Computed values

Crystal & Symmetry & Theory & Highest nuclear quadrupole resonance frequency of ²⁰⁹Bi [MHz] \\
\hline
Ba$_2$BiBr & R$\bar{3}$m, #166 & r2SCAN+rVV10 & 24.2 \\